Calculated properties

Task: estimate the transition-state theory on r2SCAN+rVV10 result for (1-ethyl-1,4-cyclohexadiene)(ethylbenzene)ruthenium adsorbed on a full inhibitor layer of pyridine (bound by pyridine → C5H4N* + ½ H2; 4.5 per nm²), less one molecule per cell, on pristine TiN(100) (simulation cell cross-section 1.78 nm²) (remark: not checked against measurements; its electronic state is in doubt; with estimated vibrations).
Answer: log10 of the rate constant of molecular desorption in s⁻¹ (150 °C) 12.7

Q: What does transition-state theory on HSE06-D3(BJ)//r2SCAN+rVV10 give for TaCl5 adsorbed on a full inhibitor layer of (dimethylamino)trimethylsilane (bound by SiMe3(NMe2) + H* → SiC3H9* + C2H7N; 2.8 per nm²) on amorphous SiO2 with 4.1 OH per nm² (1.45 nm² cell) (remark: not checked against measurements; one patch of a glass that a learned potential made; the slab has a lower form; with estimated vibrations)?
A: The log10 of the rate constant of molecular desorption in s⁻¹ (250 °C) is 11.4 and the log10 of the rate constant of molecular desorption in s⁻¹ (400 °C) is 12.6.

Task: estimate the transition-state theory on rev-vdW-DF2//r2SCAN+rVV10 result for tetrakis(dimethylamido)hafnium adsorbed on a full inhibitor layer of hexanethiol (bound by HexSH → C6H13S* + ½ H2; 6.1 per nm²), less one molecule per cell, on clean tungsten (110) surface (simulation cell cross-section 1.48 nm²) (remark: not checked against measurements; the reference layer relaxed to a lower form; with estimated vibrations).
Answer: log10 of the rate constant of molecular desorption in s⁻¹ (150 °C) 12.4

Task: estimate the transition-state theory on r2SCAN+rVV10 result for H2 adsorbed on a full inhibitor layer of methanethiol (bound by MeSH → CH3S* + ½ H2; 6.1 per nm²) on clean copper (111) surface (simulation cell cross-section 1.48 nm²) (remark: this method missed its lab check on layers' densities and losses).
Answer: log10 of the rate constant of molecular desorption in s⁻¹ (350 °C) 13.0 and log10 of the rate constant of molecular desorption in s⁻¹ (450 °C) 12.9

Q: What does transition-state theory on optB88-vdW//r2SCAN+rVV10 give for HfCl4 adsorbed on a full inhibitor layer of ethanol (bound by EtOH + OH* → C2H5O* + H2O; 4.7 per nm²) on amorphous Ta₂O₅ surface with an OH density of 4.7 nm⁻² (simulation cell cross-section 1.27 nm²) (remark: not checked against measurements; one patch of a glass that a learned potential made; the slab has a lower form; with estimated vibrations)?
A: The log10 of the rate constant of molecular desorption in s⁻¹ (150 °C) is 10.9, the log10 of the rate constant of molecular desorption in s⁻¹ (250 °C) is 12.0 and the log10 of the rate constant of molecular desorption in s⁻¹ (350 °C) is 12.7.

Q: What does transition-state theory on ωB97M-V//r2SCAN+rVV10 give for H2 adsorbed on a full inhibitor layer of (dimethylamino)trimethylsilane (bound by SiMe3(NMe2) + H* → SiC3H9* + C2H7N; 2.7 per nm²) on amorphous WO₃ with an OH density of 4.1 nm⁻², as a model of native W oxide (simulation cell cross-section 1.46 nm²) (remark: r2SCAN+rVV10 missed its lab check on layers' densities and losses; one patch of a glass that a learned potential made)?
A: The log10 of the rate constant of molecular desorption in s⁻¹ (150 °C) is 12.8, the log10 of the rate constant of molecular desorption in s⁻¹ (250 °C) is 12.8, the log10 of the rate constant of molecular desorption in s⁻¹ (350 °C) is 12.8 and the log10 of the rate constant of molecular desorption in s⁻¹ (450 °C) is 12.8.

Q: What does transition-state theory on rev-vdW-DF2//r2SCAN+rVV10 give for HfCl4 adsorbed on a full inhibitor layer of acetic acid (bound by AcOH + OH* → C2H3O2* + H2O; 5.6 per nm²) on Cu₂O(100) surface bearing 5.6 bridging OH groups per nm², representing the native oxide of copper (simulation cell cross-section 1.43 nm²) (remark: not checked against measurements; with estimated vibrations)?
A: The log10 of the rate constant of molecular desorption in s⁻¹ (250 °C) is 4.2.

Task: estimate the transition-state theory on rev-vdW-DF2//r2SCAN+rVV10 result for Si3H8 adsorbed on 2×1-reconstructed Si(100) with both atoms of each dimer terminated by one H apiece (simulation cell cross-section 1.18 nm²) (remark: not checked against measurements).
Answer: log10 of the rate constant of molecular desorption in s⁻¹ (150 °C) 12.8

Q: What does transition-state theory on rev-vdW-DF2//r2SCAN+rVV10 give for (cyclopentadienyl)trimethoxohafnium adsorbed on a full inhibitor layer of acetic acid (bound by AcOH → C2H3O2* + ½ H2; 7.6 per nm²), less one molecule per cell, on bare Ru(0001) (1.57 nm² cell) (remark: not checked against measurements; with estimated vibrations)?
A: The log10 of the rate constant of molecular desorption in s⁻¹ (150 °C) is 12.0.

Q: What does transition-state theory on rev-vdW-DF2//r2SCAN+rVV10 give for H2 adsorbed on a full inhibitor layer of methanesulfonic acid (bound by MeSO3H + NH2* → CH3SO3* + NH3; 3.4 per nm²) on amorphous Si3N4 with 4.3 NH2 and 4.3 NH per nm² (1.16 nm² cell) (remark: r2SCAN+rVV10 missed its lab check on layers' densities and losses; one patch of a glass that a learned potential made; the slab has a lower form)?
A: The log10 of the rate constant of molecular desorption in s⁻¹ (150 °C) is 12.9, the log10 of the rate constant of molecular desorption in s⁻¹ (250 °C) is 12.8, the log10 of the rate constant of molecular desorption in s⁻¹ (350 °C) is 12.8 and the log10 of the rate constant of molecular desorption in s⁻¹ (450 °C) is 12.7.

Task: estimate the transition-state theory on HSE06-D3(BJ)//r2SCAN+rVV10 result for MoCl5 adsorbed on a full inhibitor layer of butylphosphonic acid (bound by BuPO3H2 + OH* → PC4H10O3* + H2O; 5.4 per nm²) on amorphous Al₂O₃ surface with an OH density of 7.2 nm⁻² (simulation cell cross-section 1.11 nm²) (remark: not checked against measurements; one patch of a glass that a learned potential made; the reference layer relaxed to a lower form; the slab has a lower form; with estimated vibrations).
Answer: log10 of the rate constant of molecular desorption in s⁻¹ (250 °C) 12.1 and log10 of the rate constant of molecular desorption in s⁻¹ (400 °C) 13.1

Q: What does transition-state theory on rev-vdW-DF2//r2SCAN+rVV10 give for tricarbonyl(trimethylenemethane)ruthenium adsorbed on a full inhibitor layer of butanethiol (bound by BuSH + OH* → C4H9S* + H2O; 2.7 per nm²), less one molecule per cell, on amorphous TiO₂ surface with an OH density of 4.1 nm⁻² (simulation cell cross-section 1.46 nm²) (remark: not checked against measurements; one patch of a glass that a learned potential made; with estimated vibrations)?
A: The log10 of the rate constant of molecular desorption in s⁻¹ (150 °C) is 12.6.

Q: What does transition-state theory on r2SCAN+rVV10 give for (cyclopentadienyl)trimethoxohafnium adsorbed on AlN(0001) with 3/4 ML NH₂ and 1/4 ML NH₃ on the top-layer Al atoms (simulation cell cross-section 1.00 nm²) (remark: not checked against measurements; the polar slab has an unscreened field)?
A: The log10 of the rate constant of molecular desorption in s⁻¹ (150 °C) is 12.2.

Q: What does transition-state theory on optB88-vdW//r2SCAN+rVV10 give for H2 adsorbed on a full inhibitor layer of butanethiol (bound by BuSH + OH* → C4H9S* + H2O; 3.3 per nm²) on amorphous HfO₂ surface with an OH density of 6.7 nm⁻² (simulation cell cross-section 1.19 nm²) (remark: r2SCAN+rVV10 missed its lab check on layers' densities and losses; one patch of a glass that a learned potential made)?
A: The log10 of the rate constant of molecular desorption in s⁻¹ (350 °C) is 13.1 and the log10 of the rate constant of molecular desorption in s⁻¹ (450 °C) is 13.0.

Task: estimate the transition-state theory on r2SCAN+rVV10 result for tetrakis(dimethylamido)hafnium adsorbed on a full inhibitor layer of (dimethylamino)trimethylsilane (bound by SiMe3(NMe2) → SiC3H9* + C2H6N*; 1.3 per nm²) on bare C54-phase TiSi₂(001) (simulation cell cross-section 1.57 nm²) (remark: not checked against measurements; the slab has a lower form; with estimated vibrations).
Answer: log10 of the rate constant of molecular desorption in s⁻¹ (150 °C) 11.9

Task: estimate the transition-state theory on r2SCAN+rVV10 result for bis(tert-butylimido)bis(dimethylamido)molybdenum adsorbed on a full inhibitor layer of 3-hexyne (bound by hexyne → C6H9* + ½ H2; 3.3 per nm²) on bare Mo(110) (1.54 nm² cell) (remark: not checked against measurements; with estimated vibrations).
Answer: log10 of the rate constant of molecular desorption in s⁻¹ (150 °C) 11.5

Task: estimate the transition-state theory on optB88-vdW//r2SCAN+rVV10 result for MoCl5 adsorbed on a full inhibitor layer of trimethoxy(propyl)silane (bound by Si(nPr)(OMe)3 + H* → SiC5H13O2* + CH4O; 2.3 per nm²) on hydroxylated monoclinic ZrO₂ (1̄11) surface with a bridging OH density of 4.5 nm⁻² (simulation cell cross-section 1.33 nm²) (remark: not checked against measurements; with estimated vibrations).
Answer: log10 of the rate constant of molecular desorption in s⁻¹ (250 °C) 12.5